We ran r2SCAN+rVV10 on PuZrSb (space group I4/mmm, No. 139) and found that its maximum local magnetic moment is 5.31 μB, its μ<sub>0M</sub> is 0.93 T, its absolute DOS spin polarization at E<sub>F</sub> is 38 % and its energy by which FM order is favored over the best competing order is 15 meV per magnetic atom.
We ran r2SCAN meta-GGA on CeAgSi (space group P-62m) and found that its maximum local magnetic moment is 0.93 μB, its μ<sub>0M</sub> is 0.00 T, its absolute DOS spin polarization at E<sub>F</sub> is 0.0 % and its energy by which FM order is favored over the best competing order is -24 meV per magnetic atom.
We ran r2SCAN meta-GGA on Nd3Sc4Mg13 (space group P4mm) (remark: 4f moments left out; the magnetic order is undecided) and found that its maximum local magnetic moment is 0.36 μB, its μ<sub>0M</sub> is 0.06 T, its absolute DOS spin polarization at E<sub>F</sub> is 19 % and its energy by which FM order is favored over the best competing order is 1 meV per magnetic atom.
We ran r2SCAN meta-GGA on KNb<sub>2</sub>O<sub>4</sub> (space group Pmm2, No. 25) and found that its maximum local magnetic moment is 0.09 μB, its μ<sub>0M</sub> is 0.03 T, its absolute DOS spin polarization at E<sub>F</sub> is 35 % and its energy by which FM order is favored over the best competing order is 10 meV per magnetic atom.
When SrScSb (space group P4/nmm, No. 129) is calculated with r2SCAN+rVV10, the maximum local magnetic moment is 0.80 μB, the μ<sub>0M</sub> is 0.22 T, the absolute DOS spin polarization at E<sub>F</sub> is 23 % and the energy by which FM order is favored over the best competing order is 8.2 meV per magnetic atom.
We ran r2SCAN+rVV10 on Na<sub>2</sub>Ca<sub>2</sub>Eu (space group P-3m1, No. 164) (remark: the magnetic order is undecided) and found that its maximum local magnetic moment is 7.35 μB, its μ<sub>0M</sub> is 0.00 T, its absolute DOS spin polarization at E<sub>F</sub> is 0.0 % and its energy by which FM order is favored over the best competing order is 0.0 meV per magnetic atom.
When CrB-type LaGa (space group Cmcm) is calculated with r2SCAN+rVV10 (remark: the magnetic order is undecided), the maximum local magnetic moment is 0.04 μB, the μ<sub>0M</sub> is 0.02 T, the absolute DOS spin polarization at E<sub>F</sub> is 47 % and the energy by which FM order is favored over the best competing order is 0.9 meV per magnetic atom.
We ran r2SCAN meta-GGA on Co<sub>2</sub>ZrPb (space group Fm-3m, No. 225) and found that its maximum local magnetic moment is 1.27 μB, its μ<sub>0M</sub> is 0.36 T, its absolute DOS spin polarization at E<sub>F</sub> is 89 % and its energy by which FM order is favored over the best competing order is 109 meV per magnetic atom.
We ran DFT (PBE) on Pa<sub>3</sub>U (space group Pm-3m, No. 221) and found that its maximum local magnetic moment is 1.53 μB, its μ<sub>0M</sub> is 0.00 T, its absolute DOS spin polarization at E<sub>F</sub> is 0.0 % and its energy by which FM order is favored over the best competing order is -34 meV per magnetic atom.
We ran r2SCAN+U on CsRbCo2O4 (space group I-4) and found that its maximum local magnetic moment is 2.73 μB, its μ<sub>0M</sub> is 0.00 T and its energy by which FM order is favored over the best competing order is -282 meV per magnetic atom.
We ran r2SCAN meta-GGA on La<sub>4</sub>In<sub>3</sub>Te (space group Pm-3m, No. 221) and found that its maximum local magnetic moment is 0.30 μB, its μ<sub>0M</sub> is 0.04 T, its absolute DOS spin polarization at E<sub>F</sub> is 4 % and its energy by which FM order is favored over the best competing order is 16 meV per magnetic atom.
When Y5Ni2Sn (space group I4/mcm) is calculated with r2SCAN meta-GGA, the maximum local magnetic moment is 0.04 μB, the μ<sub>0M</sub> is 0.02 T and the absolute DOS spin polarization at E<sub>F</sub> is 0.0 %.
When GeW<sub>6</sub>Mo<sub>12</sub>Se<sub>36</sub> (space group P-3m1, No. 164) is calculated with r2SCAN+rVV10 (remark: the magnetic order is undecided), the maximum local magnetic moment is 0.24 μB, the μ<sub>0M</sub> is 0.02 T and the absolute DOS spin polarization at E<sub>F</sub> is 50 %.
When Nb<sub>2</sub>SeS<sub>3</sub> (space group Pm, No. 6) is calculated with r2SCAN+rVV10, the maximum local magnetic moment is 0.45 μB, the μ<sub>0M</sub> is 0.00 T and the energy by which FM order is favored over the best competing order is -6 meV per magnetic atom.
When low-temperature Mn<sub>4</sub>Al<sub>11</sub> is calculated with r2SCAN meta-GGA, the maximum local magnetic moment is 2.62 μB, the μ<sub>0M</sub> is 0.12 T and the absolute DOS spin polarization at E<sub>F</sub> is 10 %.
We ran r2SCAN meta-GGA on NpIr2Si2 (space group I4/mmm) (remark: the magnetic order is undecided) and found that its maximum local magnetic moment is 3.62 μB, its μ<sub>0M</sub> is 0.00 T, its absolute DOS spin polarization at E<sub>F</sub> is 0.0 % and its energy by which FM order is favored over the best competing order is -2 meV per magnetic atom.
We ran r2SCAN meta-GGA on GdNbB<sub>4</sub> (space group P6/mmm, No. 191) and found that its maximum local magnetic moment is 7.00 μB, its μ<sub>0M</sub> is 1.29 T, its absolute DOS spin polarization at E<sub>F</sub> is 12 % and its energy by which FM order is favored over the best competing order is 6 meV per magnetic atom.
When tetragonal URh2B2C (space group I4/mmm, No. 139) is calculated with r2SCAN meta-GGA (remark: the magnetic order is undecided), the maximum local magnetic moment is 1.99 μB, the μ<sub>0M</sub> is 0.00 T, the absolute DOS spin polarization at E<sub>F</sub> is 0.0 % and the energy by which FM order is favored over the best competing order is 0.0 meV per magnetic atom.
When CeNiGa<sub>2</sub> (space group Cmmm, No. 65) is calculated with BEEF-vdW (remark: the magnetic order is undecided), the maximum local magnetic moment is 0.82 μB, the μ<sub>0M</sub> is 0.13 T, the absolute DOS spin polarization at E<sub>F</sub> is 56 % and the energy by which FM order is favored over the best competing order is -4 meV per magnetic atom.
When La<sub>3</sub>YSb<sub>2</sub> (space group P-4m2, No. 115) is calculated with r2SCAN+rVV10, the maximum local magnetic moment is 0.16 μB, the μ<sub>0M</sub> is 0.03 T and the energy by which FM order is favored over the best competing order is 3 meV per magnetic atom.
We ran r2SCAN meta-GGA on hexagonal GdPdAl and found that its maximum local magnetic moment is 7.12 μB, its μ<sub>0M</sub> is 1.42 T, its absolute DOS spin polarization at E<sub>F</sub> is 6 % and its energy by which FM order is favored over the best competing order is 1 meV per magnetic atom.
We ran r2SCAN meta-GGA on LaMgNi<sub>4</sub> (space group F-43m, No. 216) and found that its maximum local magnetic moment is 0.24 μB, its μ<sub>0M</sub> is 0.10 T, its absolute DOS spin polarization at E<sub>F</sub> is 58 % and its energy by which FM order is favored over the best competing order is 6 meV per magnetic atom.
When CoIrGa<sub>2</sub> (space group Fm-3m, No. 225) is calculated with r2SCAN meta-GGA, the maximum local magnetic moment is 1.23 μB, the μ<sub>0M</sub> is 0.00 T, the absolute DOS spin polarization at E<sub>F</sub> is 0.0 % and the energy by which FM order is favored over the best competing order is -91 meV per magnetic atom.
Experiment gives UIr2Si2 (P4/nmm) an ordered moment of 0.1 μB (CaBe2Ge2 type, for U, neutron diffraction). We ran r2SCAN meta-GGA on UIr<sub>2</sub>Si<sub>2</sub> (space group P4/nmm, No. 129) and found that its maximum local magnetic moment is 2.17 μB, its μ<sub>0M</sub> is 0.00 T, its absolute DOS spin polarization at E<sub>F</sub> is 0.0 % and its energy by which FM order is favored over the best competing order is -38.8 meV per magnetic atom.
We ran HSE06 hybrid DFT on Eu<sub>2</sub>PaO<sub>4</sub>Cl (space group P4/mmm, No. 123) and found that its maximum local magnetic moment is 6.69 μB, its μ<sub>0M</sub> is 1.19 T and its energy by which FM order is favored over the best competing order is 0.0 meV per magnetic atom.
Experimentally, ThMn2Si2 (I4/mmm) has an ordered moment of 1.75 μB (tetragonal, for Mn). We ran DFT (PBE) on ThMn2Si2 (space group I4/mmm) and found that its maximum local magnetic moment is 1.75 μB, its μ<sub>0M</sub> is 0.00 T, its absolute DOS spin polarization at E<sub>F</sub> is 0.0 % and its energy by which FM order is favored over the best competing order is -22 meV per magnetic atom.
When Fe<sub>5</sub>Sb<sub>4</sub> (space group Imm2, No. 44) is calculated with r2SCAN meta-GGA, the maximum local magnetic moment is 2.79 μB, the μ<sub>0M</sub> is 0.89 T, the absolute DOS spin polarization at E<sub>F</sub> is 27 % and the energy by which FM order is favored over the best competing order is 27 meV per magnetic atom.
When Mn2B (space group I4/mcm) is calculated with DFT (PBE), the maximum local magnetic moment is 0.82 μB, the μ<sub>0M</sub> is 0.00 T, the absolute DOS spin polarization at E<sub>F</sub> is 0.0 % and the energy by which FM order is favored over the best competing order is -10 meV per magnetic atom.
When ZrFe<sub>2</sub>CP (space group Cmcm, No. 63) is calculated with r2SCAN meta-GGA, the maximum local magnetic moment is 1.71 μB, the μ<sub>0M</sub> is 0.00 T, the absolute DOS spin polarization at E<sub>F</sub> is 0.0 % and the energy by which FM order is favored over the best competing order is -85 meV per magnetic atom.
When CoNiGaGe (space group P2<sub>1</sub>, No. 4) is calculated with r2SCAN meta-GGA (remark: the magnetic order is undecided), the maximum local magnetic moment is 0.39 μB, the μ<sub>0M</sub> is 0.00 T, the absolute DOS spin polarization at E<sub>F</sub> is 0.0 % and the energy by which FM order is favored over the best competing order is -3 meV per magnetic atom.
We ran r2SCAN meta-GGA on CaLa (space group P4/mmm, No. 123) (remark: the magnetic order is undecided) and found that its maximum local magnetic moment is 0.14 μB, its μ<sub>0M</sub> is 0.03 T, its absolute DOS spin polarization at E<sub>F</sub> is 3 % and its energy by which FM order is favored over the best competing order is 1 meV per magnetic atom.
We ran r2SCAN meta-GGA on NpPd<sub>2</sub>Si<sub>2</sub> (space group I4/mmm, No. 139) and found that its maximum local magnetic moment is 3.72 μB, its μ<sub>0M</sub> is 0.00 T, its absolute DOS spin polarization at E<sub>F</sub> is 0.0 % and its energy by which FM order is favored over the best competing order is -28 meV per magnetic atom.